Simulation summary

According to rev-vdW-DF2, CCHCHC(C)C adsorbed on the Ru (0001) facet has a closest C(ads)–Ru(surf) contact of 1.97 angstrom, a r_max(C–C), adsorbate-internal bonds of 1.51 angstrom and a longest intra-adsorbate C-H bond length of 1.10 angstrom. At the rev-vdW-DF2 level, a cyclo[CH2CH2CH2CHCH] adsorbate on CsCl-type RuSi(110), Ru/Si-terminated shows a closest C(ads)–Ru(surf) contact of 2.34 angstrom and a r_max(C–C), adsorbate-internal bonds of 1.53 angstrom. According to r2SCAN+rVV10, benzotriazole adsorbed on bare RuAl(110) (non-dissociative adsorption, θ = 1.00 nm⁻²) has a shortest bond length between an C atom of the adsorbate and an Ru atom of the surface of 2.18 angstrom, a shortest bond length between an N atom of the adsorbate and an Ru atom of the surface of 2.13 angstrom, a largest Δd(N-N) on adsorption of 0.080 angstrom, a largest Δd(C-C) on adsorption of 0.060 angstrom and a largest-magnitude change in C-N bond length on adsorption (signed) of -0.011 angstrom.